Simulation summary

B2Co8NiSi4 (#121) / r²SCAN / local magnetic moment on Co: 0.92 μB / local magnetic moment on Ni: 0.18 μB / local magnetic moment on Si: -0.04 μB / local magnetic moment on B: -0.04 μB
TaVMo2B4 (Amm2) / r²SCAN / mean interband ε″ (800–2500 nm): 36
barium gadolinium neptunium oxide Ba2GdNpO6 (#225), 155Gd Mössbauer spectrum / r²SCAN / Gd isomer shift relative to the SmPd3 source: 0.42 mm/s / quadrupole coupling eQV_zz at the Gd site: 0.93 mm/s / electric field gradient Vzz at Gd: 2.11 ×10²¹ V/m² / ηQ(Gd): 0.00
AgCd2GaTe4 (I-42m) / GW (G0W0 from r2SCAN) / calculated E_gap: 1.63 eV
Th6RuTe2 (P-62m) / r2SCAN+rVV10 / width of the energy range where the principal components of Re ε differ in sign: 0.00 eV / mean interband ε″ (800–2500 nm): 65
gallium zirconium fluoride GaZrF5 (#15) / r²SCAN / number of 2p electrons per fluorine atom in filled states: 5.5 / occupied F 2p band center relative to the valence band maximum: -4.46 eV
Na3Ti2VTe6 (C2/m) / r2SCAN+rVV10 / density of states effective mass for electrons: 1.9 m₀ / conduction band effective density of states Nc at 300 K: 6.4e+19 cm⁻³ / splitting between the lowest CB and the next like-spin CB: 0.17 eV / energy separation to the opposite-spin conduction band minimum: 0.25 eV / hole effective mass: 1.4 m₀ / hole DOS mass mdh: 1.9 m₀
Pt-Au-In compound Pt2AuIn2 (#71) / r²SCAN / volume-normalised absorption cross-section of a small spherical particle in water over 400–700 nm: 19 μm²/μm³ / volume-normalised absorption cross-section of a small spherical particle in water over 700–1350 nm: 5.7 μm²/μm³
ClFr2HO (#11) / r2SCAN+rVV10 shifted to the HSE06 gap / n(589 nm) at 31° from the a axis: 1.68 / refractive index along the b axis at 589 nm: 1.69 / RI at 589 nm (12° from the c axis): 1.69
F4ORe (#15) / r2SCAN+rVV10 / minimum rhenium–oxygen bond distance d_min: 1.64 Å / minimum rhenium–fluorine bond distance d_min: 1.85 Å
potassium yttrium titanium oxide KYTi2O6 (#15) / r²SCAN / energy above the hull (EAH): 20 meV atom⁻¹ / cohesion energy: 6.44 eV/atom / theoretical density: 3.49 g/cc
Ti-Rh compound Ti7Rh (#71) / r²SCAN / Ti 3d partial density of states at the Fermi level per eV per Ti atom: 1.02 / Rh 4d partial density of states at the Fermi level per eV per Rh atom: 0.34
HoK3O8P2 (#11) / r2SCAN shifted to the HSE06 gap / n(589 nm) at 20° from the a axis: 1.65 / refractive index along the b axis at 589 nm: 1.65 / RI at 589 nm (21° from the c axis): 1.66
Y-Mg-Ir compound Y2MgIr (#123) / r²SCAN / minimum yttrium–iridium bond distance d_min: 2.96 Å / minimum yttrium–magnesium bond distance d_min: 3.37 Å
barium platinum gallium phosphide Ba2Pt6GaP (#166) / r²SCAN / Im ε_inter at ħω = 3 eV: 13 / Im ε_inter at ħω = 5 eV: 5.2
Fe-Co compound Fe5Co2 (#12) / r²SCAN (remark: metallic, and in good metals electrons carry most of the heat) / bulk/shear modulus ratio: 1.94 / speed of sound (longitudinal): 6.28 km/s / transverse acoustic velocity: 3.47 km/s / mean sound velocity vm: 3.87 km/s / Debye temperature: 510 K / amorphous limit of the lattice thermal conductivity: 1.4 W/mK